Formula  Symmetry  System  Theory  Remark  Result
monoclinic FrRbK2Br4  P2/m  -  PBEsol  -  static dielectric constant κ 6
hexagonal ZrCu5  P6/mmm  Hf at the Zr position (HfZr), site fraction 1/6  r2SCAN  -  lattice parameter a 4.813 Å; lattice constant c 4.070 Å; mean dopant-site bond length (CN = 6) 2.760 Å; atomic volume change ΔΩ/Ω0 -0.263 %
hexagonal Ag2Al  P-62m  -  r²SCAN+SOC  -  electronic density of states near the Fermi level (within about 0.4 eV) 0.253 states/eV per atom
Al2Te3  Cc  (010) surface, 12.7 Å film  MGGAC  -  electron affinity χ 3.9 eV
rhombohedral HfZrTaSe6  R3  free-standing 2D crystal, 1-layer-thick film  HSE06+D3(BJ)  doubtful  vacuum work function 5.0 eV
rhombohedral SrMg4AgZn2  R-3m  -  rVV10  doubtful: it includes the strain energy of another functional's geometry  ΔEf -0.1 eV atom⁻¹
tetragonal PtPb2 (100)  I4/mcm  d_slab = 10.5 Å  r2SCAN  -  electronic density of states near the Fermi level (within about 0.2 eV) 0.580 states/eV per atom
tetragonal Ag2CuSbTe4  I-42m  -  PBEsol  -  average volume per atom 30 Å^3/atom
trigonal CoNi3Cu2 (0001)  P-3m1  d_slab = 6.1 Å  PBEsol  doubtful  magnetization M 0.6 μB per atom
hexagonal Hf2Se (10-10)  P6_3/mmc  d_slab = 11.8 Å  PBEsol  -  surface formation energy 2.2 J m⁻²
rhombohedral NaHgF3  R3c  neutral vacant Na site (VNa), supercell of 40 atoms  HSE06  -  theoretical energy gap between occupied and unoccupied states 0.000 eV
tetragonal ScPt2Si2  P4/nmm  Ni at the Si position (NiSi) (4-fold site), site fraction 1/16  HSE06  doubtful  substitution energy E_sub 0.8 eV
trigonal LiCaGaF6  P312  -  r2SCAN  -  ΔEf -3.4 eV atom⁻¹
hexagonal Y2Co12P7  P-6  Se at the P position (SeP) (site 1 of 3), site fraction 1/14  r2SCAN  -  mean dopant-site bond length (CN = 3) 2.191 Å
Ra2CdBi2  C2/c  Zn substituting for Cd, 1 in 6  r2SCAN  -  substitution energy E_sub 0.2 eV
tetragonal NiHfP2  P4/nmm  -  r²SCAN+SOC  doubtful: the average over energy may be far from the value at the Fermi level itself, and can even change the other way  electronic density of states near the Fermi level (within about 0.4 eV) 0.479 states/eV per atom
monoclinic Rb2Cd2OSe2  C2/m  -  r2SCAN  -  ΔEf -1.2 eV atom⁻¹
Zr2Sn  -  (100) film, about 8 Å thick  r2SCAN  -  electronic density of states near the Fermi level (within about 0.2 eV) 1.235 states/eV per atom
orthorhombic MgZrO3  Pnma  -  PBEsol  -  effective mass of electrons 1.06 m_e
monoclinic MgHgZnTe3 (010)  Cm  d_slab = 4.5 Å  PBEsol+D3  doubtful: it includes the strain energy of another functional's geometry  surface formation energy 0.4 J m⁻²
hexagonal MgPbSSe  P-6m2  -  SCAN+rVV10  doubtful: it includes the strain energy of another functional's geometry  ΔEf -1.0 eV atom⁻¹
CrIrNi  -  (010)-cut slab, film thickness ~8 Å, plane indexed on the ordered lattice  HISS  -  electronic density of states near the Fermi level (within about 0.2 eV) 0.509 states/eV per atom
rhombohedral NaAcTe2 (11-20)  R-3m  d_slab = 9.4 Å  PET-MAD-S 1.6 (machine-learned potential)  -  surface formation energy 0.6 J m⁻²
orthorhombic TiVO4 (110)  Pmma  d_slab = 5.3 Å  r2SCAN  -  theoretical VBM–CBM gap 0.5 eV
CuMoO4-III  P-1  Re at the Cu position (ReCu), site fraction 1/4  LC-ωPBE  not the ground state; doubtful  theoretical max. energy gap near EF 4.416 eV
monoclinic Hf7TiC8  C2/m  -  LDA  -  electronic density of states near the Fermi level (within about 0.4 eV) 0.148 states/eV per atom
monoclinic Y3Fe7Co2  C2/m  -  PBEsol  -  electronic density of states near the Fermi level (within about 0.4 eV) 1.088 states/eV per atom; spin polarization ratio near the Fermi energy -26.32 %; maximum local spin moment 1.978 μ_B
trigonal In2BAs3  P3m1  Cd at the In position (CdIn) (site 4 of 4), site fraction 1/16  r2SCAN  doubtful  M_tot per cell 0.976 μ_B
monoclinic Sn4SiGe3  Pm  -  HSE06  -  theoretical energy gap between occupied and unoccupied states 0.071 eV
tetragonal WMoGeSi3  P4/mmm  neutral vacant Si site (VSi) (next to 1 Ge, 4 Mo, 4 Si and 1 W), 48-atom supercell, referenced to the pure elements  PET-OMAD-S (machine-learned potential)  -  E_f 2.3 eV
cubic Ba4As2S  Fd-3m  -  PBEsol+D3(BJ)  -  ΔEf -1.4 eV atom⁻¹
hexagonal TaSi2 (11-20)  -  d_slab = 7.9 Å  r²SCAN+SOC  doubtful: it includes the strain energy of another functional's geometry  surface formation energy 2.3 J m⁻²